Computed values

| formula | case | method | remark | solution energy per beryllium atom from wurtzite BeO, releasing monoclinic HfO₂ [eV per Be] | magnitude of the change in the vacuum-level step ΔE_vac due to doping [eV] |
|---|---|---|---|---|---|
| free-standing Hf₀.₅Zr₀.₅O₂ slab (parent phase: tetragonal P42/nmc, orientation: (101), cation layers: 6) | indices on a 3.6×3.6×5.2 Å cell, alternating Hf and Zr planes, no adsorbates, 1 Be substituting Hf plus 1 O vacancy per 45 Å² supercell, dopants in the mid-film layers | LDA on r2SCAN+rVV10 geometries | not checked against measurements; the doped film is only metastable; includes a rearrangement of a face | 2.644 | 0.32 |